DFT results

When the reaction Al(CH3)Cl2* → AlCl2* + CH3* on W(110) is calculated with optB88-vdW//rev-vdW-DF2 (remark: the same calculation in rev-vdW-DF2 missed its lab check; no saddle, as the path falls straight to the products), the energy of the proposed path's top above the adsorbed reactant is 0.41 eV and the energy of the proposed path's top relative to the gas-phase reactant is -1.95 eV. When the elementary step Nb(CH₃O)₄* + * → Nb(CH₃O)₃* + CH₃O* on Si-terminated NbSi₂(10-12) is calculated with RPBE//rev-vdW-DF2 (remark: no saddle was found on the path; the top lies below the separated reactants or products), the energy of the proposed path's top above the adsorbed reactant is -0.07 eV. We ran RPBE//rev-vdW-DF2 on the fragmentation of surface-bound Ti(cyclo[CCHCHCHCHCH]) into Ti and cyclo[CCHCHCHCHCH] adsorbates on the (100) face of TiN (N/Ti-terminated) (remark: no saddle was found on the path; the top lies below the separated reactants or products) and found that its energy of the proposed path's top above the adsorbed reactant is 1.44 eV. We ran rev-vdW-DF2 on the reaction Al(N(CH3)2)2I* → Al(N(CH3)2)2* + I* on Al/Sc-terminated Al3Sc(111) (remark: this method missed its lab check; no saddle, as the path falls straight to the products) and found that its energy of the proposed path's top above the adsorbed reactant is 0.02 eV and its energy of the proposed path's top relative to the gas-phase reactant is -2.18 eV. When the reaction Cu(Me-amd)* → Cu* + Me-amd* on Al-terminated θ-CuAl2(001) (Me-amd: N,N'-dimethylacetamidinate) is calculated with RPBE//rev-vdW-DF2 (remark: no saddle, as the path falls straight to the products), the energy of the proposed path's top above the adsorbed reactant is 0.56 eV and the energy of the proposed path's top relative to the gas-phase reactant is -2.85 eV. We ran RPBE//rev-vdW-DF2 on Al(CH₃)₃Cl(a) → Al(CH₃)₂Cl(a) + CH₃(a), CoAl(110), Al/Co termination (remark: no saddle, as the path falls straight to the products; further bonds break past the saddle) and found that its energy of the proposed path's top above the adsorbed reactant is 0.66 eV. We ran rev-vdW-DF2 on the bond-breaking step that turns adsorbed Al(CH₃)₂Cl₂ into adsorbed Al(CH₃)₂Cl plus chlorine adatom on Al/Rh-terminated RhAl(110) (remark: this method missed its lab check; no saddle was found on the path) and found that its energy of the proposed path's top above the adsorbed reactant is 0.11 eV. When the reaction Mo(C6H6)2* → Mo(cyclo[CCHCHCHCHCH])(C6H6)* + H* on Si-terminated tetragonal MoSi2(112) precovered with 15.7 Si per nm² (1.65 nm² cell) is calculated with RPBE//rev-vdW-DF2 (remark: the surface itself rearranges; the layer rearranges into a lower form than its reference; the search may have missed a lower arrangement of the layer; the layer is metastable; the barrier may be too low, as DFT didn't follow the whole path; no saddle, as the path falls straight to the products), the energy of the proposed path's top above the adsorbed reactant is 0.25 eV and the energy of the proposed path's top relative to the gas-phase reactant is 0.15 eV. We ran r2SCAN+rVV10//rev-vdW-DF2 on the reaction RuO4* → RuO3* + O* on Ru(0001) precovered with 5.9 O per nm² (1.02 nm² cell) (remark: the same calculation in rev-vdW-DF2 missed its lab check on clean surfaces' barriers; a bond is so stretched that an adsorbate may be little more than its pieces; an adsorbed state may be short-lived; a ligand has nearly left the adsorbed molecule; no saddle was found on the path) and found that its energy of the proposed path's top above the adsorbed reactant is 0.01 eV. We ran r2SCAN+rVV10//rev-vdW-DF2 on the reaction SiBrCl* → SiCl* + Br* on Si-terminated C49-TiSi2(021) (axes a < c < b) (remark: the same calculation in rev-vdW-DF2 missed its lab check; the surface itself rearranges; no saddle, as the path falls straight to the products) and found that its energy of the proposed path's top above the adsorbed reactant is 0.14 eV. When CH₃CCH₂* → CH₃CCH* + H* on Mo(110) is calculated with optB88-vdW//rev-vdW-DF2 (remark: the same calculation in rev-vdW-DF2 missed its lab check; no saddle, as the path falls straight to the products; the top lies below the separated reactants or products), the energy of the proposed path's top above the adsorbed reactant is -0.02 eV. When the AlH(CH₃)* → AlH* + CH₃* reaction on aluminum-terminated γ-TiAl(110) is calculated with RPBE//rev-vdW-DF2 (remark: no saddle was found on the path), the energy of the proposed path's top above the adsorbed reactant is 0.55 eV. When the bond-breaking step Al(CH₃CH(CH₂)CH₃)F₂_ads → Al(CH₃CH(CH₂)CH₃)F_ads + F_ads on the Al/Ni-terminated NiAl(110) slab is calculated with rev-vdW-DF2 (remark: this method missed its lab check; no saddle was found on the path; the top lies below the separated reactants or products), the energy of the proposed path's top above the adsorbed reactant is 0.68 eV and the energy of the proposed path's top relative to the gas-phase reactant is -1.23 eV. We ran r2SCAN+rVV10//rev-vdW-DF2 on the reaction AlH(CH3)2F* → Al(CH3)2F* + H* on Al-terminated RuAl(100) precovered with 13.0 F per nm² (1.07 nm² cell) (remark: the same calculation in rev-vdW-DF2 missed its lab check on clean surfaces' barriers; the surface itself rearranges; the layer rearranges into a higher form than its reference, and a lower one may exist; no saddle, and the path may rise further) and found that its energy of the proposed path's top above the adsorbed reactant is 0.79 eV. When WOF₃_ads → WOF₂_ads + F_ads on silicon-terminated tetragonal WSi₂(112) is calculated with optB88-vdW//rev-vdW-DF2 (remark: the same calculation in rev-vdW-DF2 missed its lab check; no saddle, as the path falls straight to the products; the top lies below the separated reactants or products), the energy of the proposed path's top above the adsorbed reactant is -0.07 eV. We ran rev-vdW-DF2 on *O₃ → *O₂ + *O on Rh(111) predosed with chlorine to 4.0 atoms nm⁻² (1.01 nm² cell) (remark: this method missed its lab check on clean surfaces' barriers; an adsorbed state may be short-lived; it may split as it lands; a stray imaginary mode, so a lower structure may lie near; no saddle was found on the path) and found that its energy of the proposed path's top above the adsorbed reactant is 0.12 eV. We ran r2SCAN+rVV10//rev-vdW-DF2 on the reaction Co(PF3)3* → Co(PF3)2* + PF3* on Si-terminated CoSi2(111) (remark: the same calculation in rev-vdW-DF2 missed its lab check; no saddle, as the path falls straight to the products; the top lies below the separated reactants or products) and found that its energy of the proposed path's top above the adsorbed reactant is -0.14 eV. When the reaction SiOCH(CH2N(CH3)2)(CH3)* → dmap* + Si* on Si-terminated NiSi2(111) (dmap: 1-dimethylamino-2-propoxide) is calculated with optB88-vdW//rev-vdW-DF2 (remark: the same calculation in rev-vdW-DF2 missed its lab check; no saddle was found on the path), the energy of the proposed path's top above the adsorbed reactant is 0.08 eV. When scission of RhCl₂* into RhCl* and Cl* on Si-terminated MnP-type RhSi(011) (cell axes ordered b < a < c) is calculated with rev-vdW-DF2 (remark: this method missed its lab check; no saddle was found on the path; the top lies below the separated reactants or products), the energy of the proposed path's top above the adsorbed reactant is -0.03 eV. We ran optB88-vdW//rev-vdW-DF2 on the reaction MoO2(HBr)(NH2)Br* → MoO2(NH2)Br* + HBr* on Mo/N-terminated β-Mo2N(001) (remark: the same calculation in rev-vdW-DF2 missed its lab check; the barrier may be far too high, as the path may not begin at the reactant's lowest pose; no saddle, as the path falls straight to the products) and found that its energy of the proposed path's top above the adsorbed reactant is 2.79 eV. When SiH₂* → SiH* + H* on Ir(111) is calculated with rev-vdW-DF2 (remark: this method missed its lab check; no saddle was found on the path), the energy of the proposed path's top above the adsorbed reactant is 0.00 eV. When *SiH₃OH → *SiH₂OH + *H on Mo₃Si(110) (Si-terminated) is calculated with rev-vdW-DF2 (remark: this method missed its lab check; no saddle was found on the path), the energy of the proposed path's top above the adsorbed reactant is 0.20 eV and the energy of the proposed path's top relative to the gas-phase reactant is -1.37 eV. When Al(C₂H₅)₃Cl(a) → Al(C₂H₅)₂Cl(a) + C₂H₅(a), IrAl(110), Al/Ir termination is calculated with RPBE//rev-vdW-DF2 (remark: a bond is so stretched that an adsorbate may be little more than its pieces; the barrier may be far too high, as the path may not begin at the reactant's lowest pose; the path may not begin at the reactant's pose; no saddle was found on the path), the energy of the proposed path's top above the adsorbed reactant is 0.22 eV. When scission of chemisorbed RuH₂(PF₃) into adsorbed RuH₂ and adsorbed PF₃ on CsCl-type RuSi(110) with Ru/Si termination is calculated with rev-vdW-DF2 (remark: this method missed its lab check; no saddle was found on the path), the energy of the proposed path's top above the adsorbed reactant is 0.61 eV.